## CuF₂·2H₂O (space group C2/m)
constrained RPA (on PBEsol's bands without spin) results
repulsion U in the frontier d bands by constrained RPA: 4.9 eV
ratio U/W of the frontier d bands by constrained RPA: 5.63
ratio of the cost of moving an electron between two ions to its orbitals' spread by hopping: 5.91

## F6 K2 Mo1 Na1 (space group Fm3̄m), bands: r2scan
constrained RPA (on r2SCAN's bands without spin) results
repulsion U in the frontier d bands by constrained RPA: 6.2 eV
Hund's coupling J in the frontier d bands by constrained RPA: 0.38 eV
ratio U/W of the frontier d bands by constrained RPA: 37.96
ratio of the cost of moving an electron between two ions to its orbitals' spread by hopping: 46.12

## copper divanadate (space group C2/m)
constrained RPA (on PBEsol's bands without spin) results
repulsion U in the frontier d bands by constrained RPA: 2.3 eV
ratio U/W of the frontier d bands by constrained RPA: 2.53
ratio of the cost of moving an electron between two ions to its orbitals' spread by hopping: 2.09

## β-titanous chloride (space group P6₃/mcm), bands: r2scan
constrained RPA (on r2SCAN's bands without spin) results
repulsion U in the frontier d bands by constrained RPA: 4.6 eV
Hund's coupling J in the frontier d bands by constrained RPA: 0.39 eV
ratio U/W of the frontier d bands by constrained RPA: 1.26
ratio of the cost of moving an electron between two ions to its orbitals' spread by hopping: 1.72